First-principles data

| Crystal | Space group | Theory | Formation energy from the elements [eV atom⁻¹] |
|---|---|---|---|
| Pd14SbAs | Amm2 | DFT-r2SCAN | -0.16 |
| monoclinic CuHgPu2O8 | No. 6 | DFT-r2SCAN | -1.91 |
| orthorhombic Pr2Zn5Pb | No. 63 | DFT-r2SCAN | -0.46 |
| triclinic CuC4N10H10Cl2 | No. 2 | r2SCAN+rVV10 | -0.11 |
| hexagonal Cu3Ga | No. 194 | DFT-r2SCAN | -0.10 |
| Ti5O8 | P1 | r2SCAN+U | -3.16 |
| tetragonal Sr4AgAu | No. 123 | DFT-r2SCAN | -0.31 |
| Li3Tm3ZrS8 | R-3m | DFT-r2SCAN | -2.07 |
| orthorhombic YMg4Zn | No. 51 | DFT-r2SCAN | -0.12 |
| monoclinic NaAm3Ti2Sb2O14 | No. 12 | DFT-r2SCAN | -2.77 |
| triclinic C32H20N4 | No. 2 | r2SCAN+rVV10 | 0.08 |
| monoclinic K3Cm(AsO4)2 | No. 11 | DFT-r2SCAN | -2.17 |
| ZrNiRhIr | Pmmm | DFT-r2SCAN | -0.65 |
| orthorhombic La3Cu4Ge4 | No. 71 | DFT-r2SCAN | -0.63 |
| Cs4Cd2PbSn | Amm2 | DFT-r2SCAN | -0.29 |
| trigonal BaLaAl2Ge2 | No. 164 | DFT-r2SCAN | -0.66 |
| tetragonal HfRh2Ir | No. 123 | DFT-r2SCAN | -0.80 |
| tetragonal SrMgPt2Al | No. 119 | DFT-r2SCAN | -0.96 |
| hexagonal K3YbSi2O7 | No. 193 | DFT-r2SCAN | -2.86 |
| monoclinic ZnMn2(PO4)2 | No. 15 | r2SCAN+U | -2.33 |
| cubic YRh4In | No. 216 | DFT-r2SCAN | -0.52 |
| monoclinic K3Nb2AsSe11 | No. 9 | r2SCAN+rVV10 | -0.85 |
| orthorhombic ScZrPt2 | No. 38 | DFT-r2SCAN | -1.24 |
| orthorhombic ordered Rb0.5Li0.5LaS2 | No. 63 | r2SCAN+rVV10 | -2.17 |